Calculated properties

Crystal  Symmetry  System  Functional  Remark  Total spin magnetic moment of the cell [μB]
intermetallic Hf$_3$Rh$_2$Co  P4/mmm, #123  substitutional Ir impurity at the Rh site, x_Ir = 12.5%  rev-vdW-DF2  doubtful  1.635